Simulation summary

Task: estimate the DFT (PBEsol) result for indium on the zinc site in Sc4Co3Zn in P4/mmm, #123 (sublattice concentration 1/4) (remark: doubtful: two programs disagree under PBEsol).
Answer: net spin moment of the cell 2.703 μB

Q: What does PET-OMAD-S (machine-learned potential) give for lutetium on the scandium site (6-fold site) in Sc5InAl2 in I4/mcm, #140 (sublattice concentration 1/20)?
A: The substitution energy is 0.3 eV.

Q: What does BEEF-vdW give for Ni8Zr5Ti3 in I4/mmm, #139 (remark: doubtful: it includes the strain energy of another functional's geometry)?
A: The formation energy is -0.3 eV per atom.

Task: estimate the r2SCAN+D3(BJ) result for a MgAg3Ga3(0001) slab in R-3, #148 (slab thickness = 10.4 Å).
Answer: surface energy 1.2 J/m²

Q: What does DFT (PBEsol) give for manganese on the cobalt site in Mo2Rh3Co3 in P-6m2, #187 (sublattice concentration 1/9)?
A: The density of states within about 0.4 eV of the Fermi level is 0.857 states/eV per atom, the spin polarisation near the Fermi level is -0.01 %, the net spin moment of the cell is 2.057 μB and the largest spin moment on one atom is 0.464 μB.

Q: What does MACE-MPA-0 (machine-learned potential) give for Nb2WMo8 in C2/m, #12?
A: The lowest optical phonon at the zone centre (negative if imaginary) is 107.5 cm⁻¹.

Task: estimate the DFT (r2SCAN) result for Sr4Si3GeF4 in Pm.
Answer: formation energy -2.3 eV per atom

Task: estimate the hybrid DFT (HSE06) result for indium on the tin site in BaAg2SnSe3Te in P1, #1 (sublattice concentration 1/4) (remark: doubtful: it includes the strain energy of another functional's geometry).
Answer: substitution energy 0.0 eV

Task: estimate the hybrid DFT (HSE06) result for cadmium on the zinc site (site 1 of 5) in IrZn15 in P-6m2, #187 (sublattice concentration 1/45).
Answer: substitution energy 0.4 eV

Q: What does hybrid DFT (HSE06) give for TiNiCo2Al10 in I4/mmm, #139?
A: The density of states within about 0.4 eV of the Fermi level is 0.254 states/eV per atom.

Task: estimate the rev-vdW-DF2 result for Ag2CrBr6 in R-3, #148.
Answer: volume 26 Å³ per atom

Task: estimate the DFT (PBEsol) result for silver on the platinum site in La2PtCu3 in Fmmm, #69 (sublattice concentration 1/6).
Answer: density of states within about 0.4 eV of the Fermi level 0.628 states/eV per atom